DFT results

- MnPTe3, Be substituting for P in a sheet, 1 in 6: MACE-MPA-0 (machine-learned potential) substitution energy -0.96 eV